Simulation summary

hexagonal lanthanum(III) oxide, germanium-germanium pair (Ge$_{La}$–Ge$_{La}$), charge -1, spin 1/2, about C1 symmetry, nucleus: La with 7 O at 2.30 to 2.93 Å, 3.82 Å from the atom with the most spin | r2SCAN on HSE06 geometries (remark: this charge is never the stable one; the isotropic part lacks core polarization) | ¹³⁹La Fermi contact hyperfine coupling 35.6 MHz | ¹³⁹La dipolar hyperfine term A$_{dip}$ (A∥ = A$_{iso}$ + 2A_dip) 2.50 MHz